Simulation summary

Formula  Space group  Case  Theory  Remark  Result
β-Si₃N₄(0001) termination carrying 6.0 NH₂ + 6.0 NH per nm²  -  Ti atom (in C9H21O3Ti; bonded to 3 O, and to N of the surface) of the adsorbed product of the step N-H* + Ti(OiPr)4 → N-Ti(OiPr)3* + iPrOH, coverage 0.67 per nm²  PBEsol ΔSCF on r2SCAN+rVV10 geometries  not checked against measurements; the product may have lower forms; less sure, as electrons probably drifted into a level that the hole pulls down; less sure for a transition metal in a compound  core-level Ti 2p3/2 binding-energy shift (relative to Ti bonded to 4 O in gaseous Ti(OiPr)4) -1.42 eV
InGaZnO₄ in the amorphous state  -  O atom (bonded to 2 In and 1 Zn; 2.72 Å from the defect) at interstitial H (charge -1; as H on metal; nearest metals Zn at 1.7 Å, Ga at 1.9 Å, In at 3.0 Å, In at 3.3 Å and Zn at 3.4 Å)  r2SCAN meta-GGA  not checked against measurements; a learned potential made the glass; usually not the lowest form at this charge; without the cell's charged background, about 0.2 eV higher per unit of positive charge; with the core hole its sign may differ  initial-state oxygen 1s core-electron binding energy minus its mean value in the film without defects -0.56 eV; defect-induced initial-state shift in the O 1s binding energy of the same atom -0.16 eV
amorphous HfSiO4  -  reaction Si-O + H2 → Si-H + H-O of one molecule with one Si-O bond, at one 1.62 Å bond picked for a low transition state, with the attacked Si bonded to 4 O, and the leaving O to 1 Si and 2 Hf at angles of 98° and 155° to the bond  rev-vdW-DF2 on r2SCAN+rVV10 geometries  not checked against measurements; a learned potential made the glass; the search is unsure in glasses with a metal  relative energy ΔE of the reactant complex (free gas + empty glass = 0) 0.26 eV
SiO₂-covered Si(001) (model #4)  -  O atom (bonded to 1 H at 0.96 Å and 1 Si at 1.60 Å with an angle of 121°; 7.5 Å into the amorphous SiO2 from the interface) in a stack  HSE06 hybrid DFT  one small model of the interface  ground-state IAO charge of O -0.85 e
amorphous InGaO_x (In/Ga = 2/1)  -  O atom (bonded to 3 In and 1 Ga; to 2 In and 1 Ga without the defect; 2.93 Å from the defect) at an O vacancy holding one H (charge -1; as H on metal; the missing O was bonded to 3 In and 1 Ga; nearest metals In at 1.7 Å, Ga at 2.2 Å, In at 2.2 Å, Ga at 2.5 Å and Ga at 3.5 Å)  r2SCAN meta-GGA  not checked against measurements; a learned potential made the glass; metals trap two of the electrons, and in HSE06 such forms are almost never as stable as charge +1; without the cell's charged background, about 0.2 eV higher per unit of positive charge; with the core hole its sign may differ  initial-state oxygen 1s core-electron binding energy minus its mean value in the film without defects 0.75 eV; defect-induced initial-state shift in the O 1s binding energy of the same atom 0.08 eV
silicon  -  substitutional Be dopant, charge -2, Td symmetry, local vibrational mode: the only one, 3-fold degenerate  r2SCAN meta-GGA  -  mode kinetic energy fraction on the defect Be 0.78; kinetic energy fraction of the mode localised on the largest contributor of the 4 Si neighbours at 2.21 Å from the defect Be 0.05; 2nd highest kinetic energy distribution (KED) fraction among the 4 silicon atoms 2.21 Å from the defect's beryllium 0.05; fraction of the mode's kinetic energy on a Si atom 2.21 Å from the defect's Be atom (3rd largest fraction among 4 such atoms) 0.05; kinetic energy fraction of the mode localized on the 4th largest contributor of the 4 Si neighbors at 2.21 Å from the defect Be 0.05
an isolated pair of neutral S and Ni atoms  -  lowest electronic state found, head-on collision, by centre-of-mass energy  scalar-relativistic MP2  not checked against measurements; less sure, as one determinant describes the pair poorly  minimum approach distance at an energy of 300 eV 0.684 angstrom
Ga₂O₃ in the amorphous state  -  O atom (bonded to 3 Ga; 3.57 Å from the defect) at an O vacancy (charge +2; the missing O was bonded to 3 Ga; nearest metals Ga at 2.3 Å, Ga at 2.4 Å, Ga at 2.7 Å, Ga at 3.0 Å and Ga at 3.3 Å)  HSE06 on r2SCAN geometries  such values missed their lab check; a learned potential made the glass  C_Q (e²qQ/h) of ¹⁷O 6.39 MHz
slab model of the monoclinic Hf₀.₅Zr₀.₅O₂ (001) surface (P21/c, free-standing, 6 cation layers)  -  Hf and Zr in alternate planes, with 1 × (O added as a peroxide) on each face per 27 Å² cell  LDA on r2SCAN+rVV10 geometries  not checked against measurements  surface energy σ (mean of both faces, relative to the crystal and free O2 at 0 K) 1.67 J/m²; excess energy over the bulk monoclinic (P21/c) polymorph and free O₂ molecules at 0 K 463.6 meV per cation; energy of the uncleaved crystal above the bulk monoclinic phase (space group P21/c) 0.3 meV per cation; energy to add oxygen from O₂ to the adsorbate-free film as peroxide, per added atom (negative if downhill) -0.385 eV; magnitude of the vacuum-level step across the film 0.31 eV
5-layer stack of WS2 in AbA CaC BcB CbC BaB stacking  -  sites lettered from the bottom, anions in capitals  HSE06 on r2SCAN+rVV10 geometries  not checked against measurements  Γ-point valence band edge referenced to the upper vacuum level -5.549 eV; proportion of the valence-band-edge state localised in layer 1 from the bottom 12 %; proportion of the valence-band-edge state localised in layer 2 from the bottom 36 %; proportion of the valence-band-edge state localised in layer 3 from the bottom 32 %; proportion of the valence-band-edge state localised in layer 4 from the bottom 16 %; proportion of the valence-band-edge state localised in layer 5 from the bottom 4 %
Pt₂Ca  P6₃/mmc  r2SCAN structure  PBEsol + Boltzmann transport with a constant mean free path  the same calculation in r2SCAN missed its lab check  Hall carrier density at 295 K from the absolute value of the average Hall coefficient 1.42 ×10²² cm⁻³; μH/λ at 295 K (mean free path λ in nm) 2.20 cm² V⁻¹ s⁻¹
CdSrGe  Pnma  r2SCAN structure, axes b < a < c  r2SCAN+SOC + Boltzmann transport with a constant relaxation time  the same calculation in r2SCAN missed its lab check on Hall coefficients for a constant mean free path; its Fermi surface is small, so slight doping could change this greatly; the mean Hall coefficient's sign depends on the scattering that is assumed  ordinary Hall effect (OHE) coefficient in a weak a-axis magnetic field at 295 K (negative for electrons) -98.0 ×10⁻¹⁰ m³/C; low-field Hall coefficient R0 for H ∥ b at T = 295 K -18.9 ×10⁻¹⁰ m³/C; normal Hall coefficient at 295 K in a weak magnetic field parallel to c (negative for n-type conduction) -2.85 ×10⁻¹⁰ m³/C; ordinary RH at 295 K (low-field limit, directional average, negative if electron-like) -39.9 ×10⁻¹⁰ m³/C
Ir(ads) on the MnP-type IrSi(011) surface (Si termination)  -  ideal cut, lowest-energy termination  r2SCAN + transition-state theory with r2SCAN vibrations  this method missed its lab check on pure metals' adatoms; the perfect crystal would probably distort at 0 K; a lower path may exist; uses lower magnetic states in which it wasn't relaxed; the crystal distorts easily, so it may depend on the cell; may not be converged with the cell's size  log10 surface mass diffusivity δD [cm³/s], stoichiometric crystal, [100] direction, 100 °C -48.0; log10 surface mass diffusivity δD [cm³/s], stoichiometric crystal, [100] direction, 300 °C -34.4; log10 surface mass diffusivity δD [cm³/s], stoichiometric crystal, [100] direction, 400 °C -30.6
t-phase Hf₀.₅Zr₀.₅O₂ (P42/nmc) with 3.12% Ca (cation-site basis) and 1.56% compensating O vacancies (O-site basis)  -  clamped to the polar phase's (001) plane at -3% biaxial strain, in its own lowest orientation, one quasi-random Zr16Hf15CaO63 cell  r2SCAN+rVV10  this method missed its lab check  mean static dielectric constant at fixed strain 42.1; mechanically clamped static dielectric constant in the film's thickness direction, with the fourfold axis in that direction 18.5; lowest eigenvalue of the clamped static dielectric tensor 18.5; second-largest principal static permittivity at constant strain 45.2; highest principal static k value at fixed strain 62.7
amorphous mixed oxide of indium, gallium and zinc in the atomic proportions 1:3:2  -  O atom (bonded to 1 In, 1 Ga and 1 Zn at 1.83 to 2.15 Å), defect-free, quenched sample 5  r2SCAN with semicore states  such values missed their lab check; a learned potential made the glass  C_Q (e²qQ/h) of ¹⁷O 5.30 MHz
interstitial Ga in porous organosilicate glass (SiCOH) (methyl:Si ratio 2:3)  -  charge +1, Fermi level at mid-gap, mean over cells' lowest sites  r2SCAN+rVV10 on r2SCAN geometries  not checked against measurements; the glass is a bond-switching model  E_sol (ref. bulk Ga) 1.44 eV; solution energy (atomic Ga reference) -1.60 eV
a free-standing (112) film of 8 cation layers cut from tetragonal (P42/nmc) HfO2  -  indexed on a 3.6 × 3.6 × 5.2 Å cell, with 3 H2O taken up on each face per 36 Å² cell  one-shot HSE06 on r2SCAN+rVV10 orbitals and geometries  not checked against measurements; it may have no barrier to the lower form; some molecules are loosely bound and turn easily; sensitive to the arrangement of H; only metastable; the k-mesh can miss a band edge  depth of the bulk conduction band minimum below the mean vacuum level of the two faces 0.65 eV
cubic BAs  F-43m  N on As's site, neutral, 1e20 defects/cm³  r2SCAN + T-matrix and Boltzmann transport  this method missed its lab check  phonon thermal conductivity at 200 K 300 W m⁻¹ K⁻¹; phonon thermal conductivity at 400 K 180 W m⁻¹ K⁻¹; phonon thermal conductivity at 600 K 139 W m⁻¹ K⁻¹
HCOOH* → HCOO* + H* on Mo(110) already carrying 6.2 × 10¹⁴ O adatoms/cm²  -  1.12 nm² cell  harmonic transition-state theory on optB88-vdW//rev-vdW-DF2  the same calculation in rev-vdW-DF2 missed its lab check on clean surfaces' barriers; the barrier may be too high, as the path starts above the reactants' lowest state; any barrier to entering the layer is left out  decadic logarithm of the reactive sticking coefficient at 300 °C in the absence of blocking by the layer 0.0
reaction Ti(N(CH3)2)4(g) + 3 Al(CH3)3(g) + 5/2 H2(g) → Al3Ti(s) + 4 CH3NCH2(g) + 9 CH4(g)  -  -  ωB97M(2) with measured sublimation enthalpies and rev-vdW-DF2's formation energy of the solid  the same calculation in ωB97M-V missed its lab check  ΔH_298K for the reaction -1.00 eV
gas-phase reaction Al(C2H5)2(CH3) → Al(C2H5)(CH2)(CH3) + CH3  -  -  ωB97M-V//PBE0-D3(BJ)  not checked against measurements  heat of reaction, ΔH, at 298 K 343.3 kJ/mol
hydrogen interstitial close to the amorphous Al₂O₃/amorphous In₃GaZn₂O₈ interface  -  0.5 Å into the amorphous Al2O3 from interface 2, bonded to 1 O at charge +1, bonded to 1 In + 1 Zn at charge -1, Fermi level at the VBM of amorphous In3GaZn2O8, against H2 molecules  r2SCAN meta-GGA  one site in one model; its depth differs with its charge; not checked against measurements  ΔHf (q = +1) -2.17 eV
gas-phase reaction AlMe2Et → AlMe2 + Et  -  -  a collision-limit estimate on PBE0-D3(BJ)  not checked against measurements  log10 of an upper bound on the high-pressure rate constant in s⁻¹ at 200 °C -15.0; log10 of an upper bound on the high-pressure rate constant in s⁻¹ at 300 °C -9.2; log10 of an upper bound on the high-pressure rate constant in s⁻¹ at 400 °C -5.1
clean Co(0001)  -  reaction Hf(NMe2)4 → C8H23HfN4* + H* (by C-H scission; Hf(NMe2)4 = tetrakis(dimethylamido)hafnium) at a full inhibitor layer of ethanol (bound by EtOH → C2H5O* + ½ H2; 5.4 per nm²), less one molecule per cell,, 1.47 nm² cell, gas at 10 Pa  transition-state theory on optB88-vdW//r2SCAN+rVV10  not checked against measurements; assumes that the H is carried off; the reference layer relaxed to a lower form; with estimated vibrations  log10(net TOF / s⁻¹) at 150 °C, without competing reactions -12.3; log10(net TOF / s⁻¹) at 250 °C, without competing reactions -11.0; log10(net TOF / s⁻¹) at 350 °C, without competing reactions -10.1
a shorted capacitor of polar (Pca21) Hf0.5Zr0.5O2 (001) between Ti-ended TiN(111) electrodes  -  8 cation planes thick, ordered alloy, rock-salt TiN strained to fit the film, abrupt single-domain model, polarization counted from cubic fluorite, with 1/2 N added for each outermost cation at its top interface  TASK on r2SCAN+rVV10 geometries  not checked against measurements; a band edge is near the Fermi level in r2SCAN+rVV10, so carriers may spill into the film; such voltages were far off in lab checks, mostly with the wrong sign  built-in voltage Vbi (top minus bottom electron barrier, D = 0) 0.01 V
Ge(100)-p(2×2) (clean, buckled dimers)  -  N atom (in C6H18HfN3; bonded to 2 C and Hf; one of 2 alike) of the adsorbed product of the step Hf(NMe2)4 → Hf(NMe2)3* + NMe2*, coverage 0.78 per nm²  HSE06 ΔSCF on r2SCAN+rVV10 geometries  not checked against measurements; the product may have lower forms  N 1s ΔBE (ref.: N bound to 2 C and 1 Hf in gaseous Hf[N(CH3)2]4) 0.21 eV
H₃O⁺-mediated Si–N hydrolysis in the SiN_x cluster model Si(OH)₂F-NHSiH₃ in aqueous acid  -  3 further explicit waters, etchant at 1 mol/L, associative path  LC-ωPBE-D3(BJ)/SMD//B3LYP-D4  this method missed its lab check  G(reactant complex) − G(separated reactants) at 25 °C 36.8 kJ/mol; activation free energy from the separated reactants to the first transition state (Si–O bond formation) at 25 °C 53.4 kJ/mol; ΔG(INT1, adduct) at 25 °C relative to separated reactants 23.4 kJ/mol; G(TS2) − G(separated reactants) for H transfer at 25 °C 18.3 kJ/mol; G_rel of intermediate 2 (adduct, 25 °C, reference: reactants at infinite separation) 13.1 kJ/mol; Gibbs free energy of TS3 (Si-N bond cleavage) relative to the separated reactants at 25 °C 36.5 kJ/mol
1T-hafnium disulfide  -  Sn at the S position  HSE06 hybrid DFT  -  r_min(Sn–Hf), charge state q = -1 2.87 angstrom; off-center displacement of Sn (charge state -1) 0.58 angstrom
gaseous MoH2Cl4  -  name: tetrachlorodihydridomolybdenum  binary-encounter-Bethe (BEB) theory on Hartree-Fock orbitals with an ωB97M-V threshold  not checked against measurements; Hartree-Fock's electronic state may differ from DFT's  total EI cross section (12 eV) 0.197 Å²; total EI cross section (15 eV) 1.66 Å²; total EI cross section (20 eV) 5.78 Å²; total EI cross section (30 eV) 11.4 Å²; total EI cross section (50 eV) 15.9 Å²; total EI cross section (70 eV) 16.8 Å²
SiMe3(OMe) adsorbed on amorphous SiO2 with 4.1 F per nm²  -  coverage 0.69 per nm², intact  rev-vdW-DF2//r2SCAN+rVV10  not checked against measurements; one small patch, and a learned potential made the glass; the surface is metastable, as it has a lower form  Ead (negative values indicate attraction to the surface) -0.58 eV
amorphous In-Ga oxide (In:Ga = 1:1)  -  O atom (bonded to 1 In and 2 Ga; to 2 In and 2 Ga without the defect; 2.78 Å from the defect) at an O vacancy holding one H (charge -1; as H on metal; the missing O was bonded to 1 In and 2 Ga; nearest metals In at 1.5 Å, Ga at 1.7 Å, Ga at 2.7 Å, Ga at 3.5 Å and In at 3.7 Å)  HSE06 on r2SCAN geometries  such values missed their lab check; a learned potential made the glass; metals trap two of the electrons, and in HSE06 such forms are almost never as stable as charge +1  C_Q (e²qQ/h) of ¹⁷O 6.38 MHz
amorphous mixed oxide of indium, gallium and zinc in the atomic proportions 5:1:6  -  In atom (bonded to 6 O; 3.79 Å from the defect) at an O vacancy holding two H (charge +2; as one H on metal and a hydroxyl; the missing O was bonded to 1 In, 1 Ga and 1 Zn; nearest metals Zn at 1.7 Å, Ga at 2.0 Å, In at 2.8 Å, Zn at 3.3 Å and Zn at 3.3 Å)  LAK on r2SCAN geometries  such values missed their lab check, which had only other elements; a learned potential made the glass  nuclear quadrupole interaction constant C_Q(¹¹⁵In) -131 MHz